First-principles data

When NbWC2 (P4/mmm, No. 123) is calculated with GGA-PBE, the density of states N(E) averaged over approximately EF ± 0.2 eV is 0.404 states/eV per atom and the mean carrier speed at the Fermi energy is 8.149 10⁵ m/s.

When the (10-10) face of Ta2NbP3 (P-62m, No. 189) (t_film = 14.8 Å) is calculated with r²SCAN, the density of states N(E) averaged over approximately EF ± 0.2 eV is 0.307 states/eV per atom.

We ran LDA on TiGeSi (Fdd2, No. 43) and found that its density of states N(E) averaged over approximately EF ± 0.2 eV is 0.357 states/eV per atom.

We ran optB88-vdW on a 2D slab of VPtSe2Te2 (Cm, No. 8) (2-layer slab) and found that its density of states N(E) averaged over approximately EF ± 0.2 eV is 0.521 states/eV per atom, its spin polarization ratio near the Fermi energy is 51.56 % and its largest atomic spin magnetic moment is 0.929 Bohr magnetons.

We ran MS2 on ZnSiP2 (zinc silicon phosphide) (P3m1, No. 156) and found that its density of states N(E) averaged over approximately EF ± 0.2 eV is 0.153 states/eV per atom and its mean carrier speed at the Fermi energy is 3.324 10⁵ m/s.

We ran GGA-PBEsol on the (100) surface of HfZrC (Pmn21) (8.3 Å film) and found that its density of states N(E) averaged over approximately EF ± 0.2 eV is 0.639 states/eV per atom.

We ran GGA-PBEsol on the (110) face of L10 NiFe (P4/mmm, No. 123) (t_film = 7.0 Å) and found that its density of states N(E) averaged over approximately EF ± 0.2 eV is 1.067 states/eV per atom and its largest atomic spin magnetic moment is 2.883 Bohr magnetons.

We ran r2SCAN+SOC on the (001) surface of RhGe (Pnma) (16.1 Å film) and found that its density of states N(E) averaged over approximately EF ± 0.2 eV is 0.393 states/eV per atom.